* amorphous HfO2 surface bearing 6.7 OH groups per nm², reaction [C4H9O3P]H* + Hf(NEtMe)4 → [C4H9O3P]Hf(NEtMe)3* + HNEtMe (Hf(NEtMe)4 = tetrakis(ethylmethylamido)hafnium) at a full inhibitor layer of butylphosphonic acid (bound by BuPO3H2 + OH* → PC4H10O3* + H2O; 3.3 per nm²), less one molecule per cell,, 1.19 nm² supercell: optB88-vdW//r2SCAN+rVV10 (remark: not checked against measurements; an unconfirmed saddle; one patch of a glass that a learned potential made) transition-state energy (relative to the separated reactants) -1.06 eV, activation barrier (from the adsorbed state) 0.64 eV
* SnHCl + Cl⁻ channel of DEA to gaseous SnHCl2: CCSD(T)//ωB97X-D3(BJ) (remark: not checked against measurements) thermochemical threshold energy at 0 K -1.15 eV
* gas-phase reaction GaH2(NiPr2) → GaH + HNiPr2: PBE0-D3(BJ) (remark: not checked against measurements) activation enthalpy at 298 K (one step) 231.1 kJ/mol, activation entropy at 298 K and 1 bar (one step) 4 J/(mol K)
* bare Ru(0001) surface, surface Ru atom (bonded to 9 Ru, and to O and C of the adsorbate; level with the adsorbate-free surface's top heavy atom; one of 2 alike) beside intact adsorbed CoCp(CO)2, at a coverage of 0.99/nm²: r2SCAN ΔSCF on r2SCAN+rVV10 geometries (remark: its lab check passed, but had no case like this; at best metastable, as a reacted form is lower) core-level Ru 3d5/2 binding energy (from the Fermi level, calibrated to one measured line) 279.91 eV, core-level Ru 3d5/2 binding-energy shift (relative to the substrate's own line) -0.09 eV, initial-state part of the Ru 3d5/2 shift (relative to the substrate's own line) -0.07 eV, final-state (screening) part of the Ru 3d5/2 shift (relative to the substrate's own line) -0.02 eV